First-principles data

| compound | symmetry | system | theory | remark | result |
|---|---|---|---|---|---|
| half-Heusler PtYSb | - | substitutional As on the Sb site, substitution level 1/8 | DFT-PBEsol | doubtful: it includes the strain energy of another functional's geometry | substitution energy 0.40 eV |
| VTi2N3 (110) | I4/mmm | slab thickness = 8.3 Å | vdW-DF | - | work function 3.08 eV |
| WTi3C4 | R-3m | (11-20) surface, 6.1 Å film | DFT-PBEsol | - | work function 3.70 eV |
| ScBr2Cl | Pm | - | DFT-PBEsol | - | elastic Debye temperature 150.6 K |
| SnSSe | P3m1 | - | PBE+D3(BJ) | - | volume 24.1 Å³ per atom |
| spinel Co3O4 | - | neutral O vacancy defect, simulation box of 28 atoms | DFT-PBEsol | not the ground state | net spin moment of the cell 12 μB; largest spin moment on one atom 2.297 μB |
| ordered Hf0.5Ti0.5Ge0.5Si1.5 | C2 | - | DFT (r2SCAN) | - | lattice constant a 4.960 Å; lattice constant b 8.526 Å; lattice constant c 5.041 Å; density 6.857 g/cm³; mean distance to the nearest neighbour 2.603 Å; mean distance from Hf to its 10 nearest neighbours 2.768 Å |
| Ni3VTe8 | C2/m | two-dimensional (2D) nanosheet, 2L | rVV10 | - | density of states within about 0.2 eV of the Fermi level 0.611 states/eV per atom; spin polarisation near the Fermi level 18.50 %; largest spin moment on one atom 1.518 μB |
| PbMg (100) | Pmma | slab thickness = 13.3 Å | DFT-PBEsol | - | calculated band gap 0.00 eV |
| LaYO3 | P3m1 | (11-20) surface, 7.6 Å film | LAK | - | calculated band gap 3.23 eV |
| MgSn3O4 | Amm2 | sheet, 2 layers | PBEsol+D3 | doubtful | ionization potential 4.78 eV |
| ordered Ga0.6Al0.4Sb | Cm | neutral Sb antisite on the Ga site (site 1 of 3), simulation box of 30 atoms | hybrid DFT (HSE06) | - | largest spin moment on one atom 0.000 μB |
| ordered Hf0.5Ti0.5MoSi2 (100) | C2/m | slab thickness = 18.8 Å | PET-OMAD-S (machine-learned potential) | - | surface energy 2.41 J/m² |
| Mg4H2O5 | P-3m1 | - | DFT (LDA) | - | mean electron effective mass 0.40 electron masses |
| RbF | - | (001) slab, ~11 Å thick | hybrid DFT (HSE06) | - | calculated smallest direct gap 6.472 eV |
| ordered Hf0.5Zr0.5N | P-1 | - | DFT-PBE | - | lattice constant a 3.230 Å; lattice constant b 5.592 Å; lattice constant c 5.613 Å |